Computed values

Crystal, Space group, Case, Theory, Result
Pd2GeSi, No. 31, -, PET-OMAD-S (machine-learned potential), heat of formation -0.6 eV atom⁻¹
Cu2MnSnSe2S2, No. 42, "(1,1) superlattice", PET-OMat-S (machine-learned potential), bulk modulus B0 60 GPa
CoCuAs4, No. 2, -, WC, mean density of states in a window of roughly ±0.4 eV centred on EF 0.343 states/eV per atom
SbGaSe2S, -, two-dimensional (2D) nanosheet, PET-MAD-S 1.6+D3(BJ) (machine-learned potential), heat of formation -0.4 eV atom⁻¹